Computed values

compound  symmetry  case  functional  remark  result
polar orthorhombic (Pca21) Hf0.5Zr0.5O2 with uncompensated vacancies on 3.12% of the O sites  -  (111) film at +2% biaxial strain, one quasi-random Hf16Zr16O62 cell, single domain, axis 1 the long one and 3 along the polarization as counted from fluorite  DFT-PBEsol  not checked against measurements  C11 313 GPa; C22 353 GPa; C33 333 GPa; C23 108 GPa; C13 88 GPa; C12 116 GPa
low-density amorphous structure of InGaZnO4 at 4.75 grams per cubic centimetre  -  Ga atom (bonded to 4 O at 1.83 to 1.91 Å), quenched, defect-free, sample ID 7  HSE06 on r²SCAN geometries  such values missed their lab check; a learned potential made the glass  ⁷¹Ga QCC (C_Q) 18.7 MHz
amorphous SiO2 surface with 4.1 OH groups per nm²  -  band of the antisymmetric C-H stretch of CH3 bonded to O (4 modes per cell) at the reacting site after the step O-H* + SiPh(OMe)3 → O-SiPh(OMe)2* + MeOH, cell area 1.5 nm²  DFT-PBEsol  not checked against measurements; one small patch, and a learned potential made the glass; the product may have lower forms; rough, from few k-points  in-plane IR intensity per cell (x + y) 42 km/mol
pseudomorphic Re on clean W-terminated WC(0001)  -  -  DFT-PBEsol  the same calculation in r2SCAN+rVV10 missed its lab check on wetting; a layer relaxed to another structure in this method  energy per atom to add ML 1, referenced to strain-free bulk metal (negative if wetting) 0.48 eV; layer 2 addition energy per atom, relative to the equilibrium bulk metal -0.25 eV; formation energy of the first monolayer per unit area, from the bulk metal and the bare substrate 1.05 J/m²; cohesive energy per atom of the first monolayer on the substrate, including film–substrate bonding, vs. free atoms (positive = bound) 8.31 eV
AlN(0001) with 3/4 ML NH2 and 1/4 ML NH3 on the top-layer Al atoms  -  tetrakis(dimethylamido)molybdenum adsorbed, 1.00 nm² supercell  r²SCAN+rVV10  the polar slab has an unscreened field  minimum adsorbate–surface H–H distance 2.27 Å; sum of the Bader net atomic charges over the adsorbed molecule -0.01 e
isolated neutral Ca–Se atom pair  -  lowest electronic state found, relative to the separated-atom limit  scalar-relativistic Hartree-Fock  not checked against measurements  interatomic potential at 2 Å 1.485 eV; interatomic potential at 2.2 Å -0.479 eV
an isolated pair of neutral F and Rb atoms  -  lowest electronic state found, positive if the Rb end is positive  scalar-relativistic r²SCAN  -  dipole moment at a separation of 1.6 Å 2.61 D; dipole moment at a separation of 1.8 Å 4.68 D
gas-phase reaction Si(iPr)(OMe)3 → Si(OMe)3 + iPr  -  -  a collision-limit estimate on PBE0-D3(BJ)  not checked against measurements  upper limit of log10 k∞ (k∞ in s⁻¹) at 200 °C -18.7; upper limit of log10 k∞ (k∞ in s⁻¹) at 300 °C -11.9; upper limit of log10 k∞ (k∞ in s⁻¹) at 400 °C -7.2
OH-terminated amorphous Al2O3 (7.2 OH nm⁻²)  -  reaction MoCl5 → MoCl4* + Cl* at a full inhibitor layer of aniline (bound by aniline + OH* → C6H6N* + H2O; 4.5 per nm²), 1.11 nm² surface unit cell, gas-phase pressure of 10 Pa  transition-state theory on optB88-vdW//r²SCAN+rVV10  not checked against measurements; a structure isn't fully relaxed; from a constrained structure, not a true saddle; one patch of a glass that a learned potential made; the slab has a lower form; with estimated vibrations  log k (base 10, k in s⁻¹) for the surface reaction from the adsorbed state at 400 °C -19.3
phosphorus-substituted Al0.75Sc0.25N in the wurtzite structure at an anion-site concentration of 4.17%  -  cell and ions relaxed to zero stress, single Al36Sc12P2N46 SQS cell  DFT-r2SCAN  the same calculation in HSE06 missed its lab check  calculated bandgap (counting any defect levels) 3.1 eV
Nb(NH2)4⁺ formation via neutral loss of NH2 from Nb(NH2)5⁺ in the gas phase  -  -  ωB97M-V//ωB97X-D3(BJ)  not checked against measurements  D(0 K) 0.86 eV
zinc-blende AlP  F-43m  point defect Fe(i)  DFT-HSE06  a lower state may be missing; less sure for a partly filled d or f shell; this method missed its lab check  (1+/2+) defect level above the top of the valence band 0.66 eV; (1+/2+) defect level below the bottom of the conduction band 1.63 eV; (0/1+) defect level above the top of the valence band 2.09 eV; (0/1+) defect level below the bottom of the conduction band 0.20 eV
layered hexagonal (held flat) ZnO with Ti on 2.08% of the cation sites and compensating vacancies on 2.08% of the cation sites  -  stress-free, one quasi-random Zn46TiO48 cell  DFT-PBEsol  not checked against measurements  total energy relative to the wurtzite structure 102.5 meV per formula unit
SiO2 on strain-relaxed Si0.5Ge0.5(001)  -  Si atom (bonded to 2 O at 1.62 to 1.64 Å and 2 Si at 2.33 to 2.37 Å; 0.2 Å into the amorphous SiO2 from the interface) in a stack  DFT-HSE06  one small model of the interface; the alloy is an ordered stand-in  net charge on Si from ground-state IAO population analysis 0.97 e
TiO2:Mg (rutile, 1 Mg_Ti + 1 V_O in 8 f.u.)  -  lowest-energy config. found, (110) film strained to match SnO2, s.g. P1, ideal rutile axes a ≤ b  DFT-PBEsol  not checked against measurements; for one orientation of the dopants; the cell is polar, so this may be a frozen ferroelectric's response; undoped rutile TiO2 comes out much too soft; includes local shifts around the defects  formal-charge ionic polarization 15.8 μC/cm2
reaction IrCl3* + Si* → IrCl2* + SiCl* on Si-terminated IrSi(011) (axes b < a < c)  -  -  harmonic transition-state theory on RPBE//rev-vdW-DF2  a bond is so stretched that an adsorbate may be little more than its pieces; the surface itself rearranges; a lower path, on which other bonds change too, may exist; the path may not begin at the reactant's pose  log10 of the forward rate coefficient in s⁻¹ per surface site at 200 °C, for unit coverages of the reactants 11.7; log10 of the forward rate coefficient in s⁻¹ per surface site at 300 °C, for unit coverages of the reactants 11.9; log10 of the forward rate coefficient in s⁻¹ per surface site at 400 °C, for unit coverages of the reactants 12.1
gaseous RhFCl2  -  name: dichlorofluororhodium  B2GP-PLYP-D3(BJ)//ωB97X-D3(BJ)  -  triplet-to-singlet electronic energy change 0.18 eV; relative electronic energy of the quintet state (triplet = 0) 0.48 eV
gas-phase reaction TaCl4(iPr-amd) → TaCl4 + iPr-amd  -  iPr-amd: N,N'-diisopropylacetamidinato  a collision-limit estimate on PBE0-D3(BJ)  not checked against measurements  upper limit of log10 k∞ (k∞ in s⁻¹) at 200 °C -20.8; upper limit of log10 k∞ (k∞ in s⁻¹) at 300 °C -13.5; upper limit of log10 k∞ (k∞ in s⁻¹) at 400 °C -8.3
cyclo[C(CH2CH3)(SiI2)CHCHCHCH]* → EtCp* + SiI2* on Ni/Si-terminated NiSi(111)  -  -  rev-vdW-DF2  this method missed its lab check  Ea from the adsorbed reactant 0.54 eV
the sublimation Cu2(C10H22N3)2(s) → Cu2(C10H22N3)2(g) (C10H22N3 has SMILES CC(C)N=C([N-]C(C)C)NC(C)C)  -  molecular crystal, space group C2/c, 2 formula units per primitive cell  r²SCAN+rVV10//rev-vdW-DF2  the same calculation in rev-vdW-DF2 missed its lab check on differences between like compounds  energy of sublimation in the static-lattice approximation 153.2 kJ/mol; latent heat of sublimation at 298 K, estimated by subtracting 2RT from the static energy 148.3 kJ/mol
3C-SiC  F-43m  Rh on Si's site, charge +1, no free-carrier scattering, 1e20 defects/cm³  r²SCAN + T-matrix and Boltzmann transport  this method missed its lab check on dopants that give free carriers; the defect's scattering is probably a little low; may not be converged in the phonon mesh  phonon thermal conductivity at 200 K 294 W/m·K; phonon thermal conductivity at 400 K 174 W/m·K; phonon thermal conductivity at 600 K 125 W/m·K
RhAl  Pm-3m  Cl trapped at a vacancy of Rh, Cl with 8 Al and 5 Rh neighbors  DFT-r2SCAN  -  Cl vibrational energy ħω (lowest of three modes, frozen host lattice) 18 meV; energy quantum of the second-highest of the three localised chlorine vibrations with the host held fixed 19 meV; highest Cl vibrational frequency ħω in the rigid-lattice approximation 19 meV
the gas-phase reaction BiH2(NEt2) → BiH2 + NEt2  -  -  a collision-limit estimate on ωB97M(2)//PBE0-D3(BJ)  not checked against measurements  upper limit of log10 k∞ (k∞ in s⁻¹) at 200 °C 0.4; upper limit of log10 k∞ (k∞ in s⁻¹) at 300 °C 3.5; upper limit of log10 k∞ (k∞ in s⁻¹) at 400 °C 5.7
amorphous indium gallium zinc oxide with an atomic ratio of In:Ga:Zn = 1:2:1  -  O atom (bonded to 2 In and 1 Ga at 1.79 to 2.21 Å), quenched, defect-free, sample ID 3  LAK on r²SCAN geometries  such values missed their lab check; a learned potential made the glass  ¹⁷O QCC (C_Q) 3.67 MHz
the gas-phase dissociation ZnH(OtBu) → Zn(OtBu) + H  -  -  ωB97M-V//ωB97X-D3(BJ)  not checked against measurements  0 K bond dissociation energy 3.49 eV
h-BN  P63/mmc  Mg on B's site  DFT-HSE06  -  shortest Mg–N separation, defect charge +1 1.98 Å; Δr(Mg) from the lattice site, q = +1 1.29 Å; shortest Mg–N separation, defect charge 0 1.90 Å; Δr(Mg) from the lattice site, q = 0 1.17 Å; shortest Mg–N separation, defect charge -1 1.87 Å; Δr(Mg) from the lattice site, q = -1 1.06 Å
an O vacancy near the interface of HfO2/SiO2 on Si(001)  -  0.4 Å into the amorphous SiO2 from interface 3, the second interface of SiO2 with HfO2, total charge +1, reaction: H in the O vacancy → the vacancy + H on a nearby anion  DFT-r2SCAN  one path at one site in one model; not checked against measurements  barrier for the forward reaction 2.03 eV; reverse barrier 0.87 eV; ΔE_rxn 1.16 eV
SiCl3CH2CHCH2 adsorbate on CoSi2(111), Si-terminated  -  -  r²SCAN+rVV10//rev-vdW-DF2  the same calculation in rev-vdW-DF2 missed its lab check on binding energies  adsorption free energy in the harmonic approximation at 200 °C and 10 Pa 0.62 eV; adsorption free energy in the harmonic approximation at 300 °C and 10 Pa 0.93 eV; adsorption free energy in the harmonic approximation at 400 °C and 10 Pa 1.23 eV
the gas-phase reaction Ge(NEtMe)4 → GeH(NEtMe)3 + MeN=CHMe  -  -  transition-state theory on ωB97M(2)//PBE0-D3(BJ)  not checked against measurements  log10(k∞/s⁻¹) at 200 °C -19.1; log10(k∞/s⁻¹) at 300 °C -13.3; log10(k∞/s⁻¹) at 400 °C -9.3
the reaction Hf(N(CH3)2)N* + H* → HfN* + HN(CH3)2* on Hf/N-terminated HfN(100)  -  -  rev-vdW-DF2  this method missed its lab check; the program warned about an electronic state; the saddle is only one stage's, and another may be higher; DFT didn't follow the whole path  activation energy Ea (reference: reactants adsorbed separately) 1.73 eV
wurtzite-type Al0.67Sc0.33N substituted with beryllium on 6.25% of the cation sites and compensating nitrogen vacancies on 2.08% of the nitrogen sites  -  cell and ions relaxed to zero stress, single Al29Sc16Be3N47 SQS cell  r²SCAN+rVV10  -  effective coordination number of N 3.7; mean bond distance of N to its bonded neighbours 1.924 Å
gas-phase reaction Rh(CH2CHCH2)(CO)2 → Rh(CH2CHCH2)(CO) + CO  -  -  optB88-vdW//PBE0-D3(BJ)  not checked against measurements  298 K enthalpy of reaction 198.2 kJ/mol